Within DFT-HSE06, CaMn2Sb2 (space group P-3m1) is found to have an ion-clamped dielectric constant of 9.85, a RI of 3.14, a birefringence Δn of 0.053, an optical reflectivity at photon energies below Eg of 0.267 and an optical polarizability of 23.1 Å³ per formula unit.
K2AuP (space group Cmcm) was studied in DFT-HSE06, where its ion-clamped dielectric constant equals 5.98, its RI equals 2.44, its birefringence Δn equals 0.721, its optical reflectivity at photon energies below Eg equals 0.176 and its optical polarizability equals 16.2 Å³ per formula unit.